N-decorated Σ19(331) Co grain boundary (interstitial site 1, 2× cell) | LDA (VASP, mesh ang: 32) | energy of segregation per defect: -0.0100 eV
a (21-30) grain boundary in Ru with O in hole 1 | r²SCAN (our DFT code, on a learned potential's structure, coarse mesh) | energy of segregation per defect: -2.21 eV
Σ11(113) Rh grain boundary with O segregated to interstitial site 1 | r2SCAN | energy of segregation per defect: -1.13 eV | interfacial energy of the grain boundary: -1.00 J m⁻² | volume expansion per unit boundary area: 0.883 Å | GB resistance-area product (RA): 0.584 fΩ m²
Σ13(134) boundary in iridium with one nitrogen atom in interstice 3, another replacing the host atom at the tight site and fluorine replacing the host atom at the loose site | r2SCAN | energy of segregation per defect: -0.9 eV | interfacial energy of the grain boundary: 0.7 J m⁻² | volume expansion per unit boundary area: 1.26 Å
Σ3(112) GB of W with H_i at site 3 and P_W at the tight site | r2SCAN | energy of segregation per defect: -0.54 eV | interfacial energy of the grain boundary: -0.57 J m⁻² | volume expansion per unit boundary area: 1.16 Å | GB resistance-area product (RA): 1.453 fΩ m²
a (10-11) grain boundary in Ru with C in hole 3 and C for its roomy atom, in a 2-fold cell | r2SCAN | energy of segregation per defect: -0.19 eV | interfacial energy of the grain boundary: 0.34 J m⁻² | volume expansion per unit boundary area: 0.644 Å
Σ3(111) grain boundary in Mo with S at interstitial sites 1 and 3 | PET-MAD (a learned potential) | energy of segregation per defect: -1.94 eV | volume expansion per unit boundary area: 1.78 Å
a Σ9(114) grain boundary in Cu with S for its tight atom | r²SCAN (our DFT code, on a learned potential's structure, mesh ang: 32) | energy of segregation per defect: -0.0900 eV